Formula	Space group	Functional	Result
Ti₂CuSi₄	Cmcm	r²SCAN	electric field gradient (EFG) V_zz at copper nuclei 1.29 ×10²¹ V/m²; electric field gradient asymmetry η at the copper nucleus 0.06; absolute value of eQV_zz/h at the copper nucleus 6.87 MHz; Cu NQR frequency ν_NQR (highest line) 3.44 MHz
C₆H₅FeO₅S	C2/c	r2SCAN+rVV10	electric field gradient (EFG) V_zz at iron nuclei -4.98 ×10²¹ V/m²; electric field gradient asymmetry η at the iron nucleus 0.26; electric field gradient (EFG) V_zz at sulfur nuclei 15.0 ×10²¹ V/m²; electric field gradient asymmetry η at the sulfur nucleus 0.59; absolute value of eQV_zz/h at the sulfur nucleus 25.2 MHz; S NQR frequency ν_NQR (highest line) 13.3 MHz
BiPaO₄	I4₁/amd	r²SCAN	electric field gradient (EFG) V_zz at oxygen nuclei -0.65 ×10²¹ V/m²; electric field gradient asymmetry η at the oxygen nucleus 0.40; absolute value of eQV_zz/h at the oxygen nucleus 0.405 MHz; O NQR frequency ν_NQR (highest line) 0.118 MHz
Zr₅Ge₂As₂	Cmce	r²SCAN	electric field gradient (EFG) V_zz at germanium nuclei 7.38 ×10²¹ V/m²; electric field gradient asymmetry η at the germanium nucleus 0.32; absolute value of eQV_zz/h at the germanium nucleus 35.0 MHz; Ge NQR frequency ν_NQR (highest line) 5.78 MHz; electric field gradient (EFG) V_zz at arsenic nuclei 4.05 ×10²¹ V/m²; electric field gradient asymmetry η at the arsenic nucleus 0.86
Pd6GaAs	P4/mmm	r²SCAN	electric field gradient (EFG) V_zz at gallium nuclei 0.20 ×10²¹ V/m²; electric field gradient asymmetry η at the gallium nucleus 0.00; absolute value of eQV_zz/h at the gallium nucleus 0.832 MHz; Ga NQR frequency ν_NQR (highest line) 0.416 MHz; electric field gradient (EFG) V_zz at arsenic nuclei 0.57 ×10²¹ V/m²; electric field gradient asymmetry η at the arsenic nucleus 0.00
Cs₂TlMoCl₆	Fm3̄m	r2SCAN+U+rVV10	electric field gradient (EFG) V_zz at cesium nuclei 0.00 ×10²¹ V/m²; electric field gradient (EFG) V_zz at thallium nuclei -0.023 ×10²¹ V/m²; electric field gradient asymmetry η at the thallium nucleus 0.00; electric field gradient (EFG) V_zz at molybdenum nuclei 0.022 ×10²¹ V/m²; electric field gradient asymmetry η at the molybdenum nucleus 0.00; absolute value of eQV_zz/h at the molybdenum nucleus 0.012 MHz
CaAuZn2Sn	I4mm	r²SCAN	electric field gradient (EFG) V_zz at calcium nuclei 1.83 ×10²¹ V/m²; electric field gradient asymmetry η at the calcium nucleus 0.00; absolute value of eQV_zz/h at the calcium nucleus 1.81 MHz; Ca NQR frequency ν_NQR (highest line) 0.387 MHz; electric field gradient (EFG) V_zz at zinc nuclei -0.92 ×10²¹ V/m²; electric field gradient asymmetry η at the zinc nucleus 0.74
La₃Ir₃Ga₂	Cmcm	r²SCAN	electric field gradient (EFG) V_zz at gallium nuclei 4.81 ×10²¹ V/m²; electric field gradient asymmetry η at the gallium nucleus 0.27; absolute value of eQV_zz/h at the gallium nucleus 19.9 MHz; Ga NQR frequency ν_NQR (highest line) 10.1 MHz
C₇H₁₀N₂O	Pca2₁	r2SCAN+rVV10	electric field gradient (EFG) V_zz at oxygen nuclei 15.6 ×10²¹ V/m²; electric field gradient asymmetry η at the oxygen nucleus 0.98; absolute value of eQV_zz/h at the oxygen nucleus 9.63 MHz; O NQR frequency ν_NQR (highest line) 2.56 MHz
Na₂MnP₂O₇	P1̄	r2SCAN+U	electric field gradient (EFG) V_zz at manganese nuclei -1.63 ×10²¹ V/m²; electric field gradient asymmetry η at the manganese nucleus 0.94; absolute value of eQV_zz/h at the manganese nucleus 13.0 MHz; Mn NQR frequency ν_NQR (highest line) 3.48 MHz
LaMgPd	P6̄2m	r²SCAN	electric field gradient (EFG) V_zz at lanthanum nuclei 1.97 ×10²¹ V/m²; electric field gradient asymmetry η at the lanthanum nucleus 0.60; absolute value of eQV_zz/h at the lanthanum nucleus 9.81 MHz; La NQR frequency ν_NQR (highest line) 2.02 MHz; electric field gradient (EFG) V_zz at magnesium nuclei 0.53 ×10²¹ V/m²; electric field gradient asymmetry η at the magnesium nucleus 0.27
KCa₂PuO₆	R3	r2SCAN+U	electric field gradient (EFG) V_zz at potassium nuclei 2.14 ×10²¹ V/m²; electric field gradient asymmetry η at the potassium nucleus 0.00; absolute value of eQV_zz/h at the potassium nucleus 3.12 MHz; K NQR frequency ν_NQR (highest line) 1.56 MHz
Cs₂TlTa₆Cl₁₈	R3̄	r2SCAN+rVV10	electric field gradient (EFG) V_zz at tantalum nuclei -31.3 ×10²¹ V/m²; electric field gradient asymmetry η at the tantalum nucleus 0.01; absolute value of eQV_zz/h at the tantalum nucleus 2398 MHz; Ta NQR frequency ν_NQR (highest line) 514 MHz
CoCl₂·2H₂O	C2/m	r2SCAN+U+rVV10	electric field gradient (EFG) V_zz at cobalt nuclei -12.2 ×10²¹ V/m²; electric field gradient asymmetry η at the cobalt nucleus 0.28; absolute value of eQV_zz/h at the cobalt nucleus 124 MHz; Co NQR frequency ν_NQR (highest line) 26.3 MHz; electric field gradient (EFG) V_zz at oxygen nuclei -15.9 ×10²¹ V/m²; electric field gradient asymmetry η at the oxygen nucleus 0.57
KNpTe₂	R3̄m	r2SCAN+rVV10	electric field gradient (EFG) V_zz at potassium nuclei -0.72 ×10²¹ V/m²; electric field gradient asymmetry η at the potassium nucleus 0.15; absolute value of eQV_zz/h at the potassium nucleus 1.05 MHz; K NQR frequency ν_NQR (highest line) 0.526 MHz; electric field gradient (EFG) V_zz at tellurium nuclei 1.04 ×10²¹ V/m²; electric field gradient asymmetry η at the tellurium nucleus 0.98
K₂RuCl₄F₂	C2/m	r²SCAN	electric field gradient (EFG) V_zz at fluorine nuclei 12.9 ×10²¹ V/m²; electric field gradient asymmetry η at the fluorine nucleus 0.09